{"compound": "Mg₂InNbO₆", "space_group": "R3, rhombohedral", "method": "r²SCAN with spin–orbit coupling", "spin-orbit-induced spin splitting in the valence band [meV]": 22, "spin splitting of the conduction band [meV]": 2, "spin-splitting coefficient α for conduction electrons [eV Å]": 0.07}